Computed values

Calculations on Ti$_2$GeO$_6$ (C222) (+2.4% uniaxial strain along [100]) with PBEsol yield an energy relative to the unstrained cell of 1.655 meV/atom and a uniaxial stress, positive in tension of 1.269 GPa.
With MACE-MPA-0 (machine-learned potential), we obtain for Ag3Cu3Sn2 (P-6m2) (-2.4% uniaxial strain along [1-100]) an energy relative to the unstrained cell of 1.648 meV/atom and a uniaxial stress, positive in tension of -1.319 GPa.